DFT results

GW (G₀W₀@r2SCAN) gives ErMoO4Cl in C2/m (remark: 4f levels left out) a calculated E_g^dir of 5.73 eV, a VBM quasiparticle weight Z of 0.80 and a QP renormalization factor Z_CBM of 0.80.

r2SCAN+rVV10 shifted to the HSE06 gap gives ErI3 in C2/m a refractive index at 589 nm normal to the ab plane of 2.15, a n (E ∥ a, λ = 589 nm) of 2.19 and an index of refraction along b at a wavelength of 589 nm of 2.19.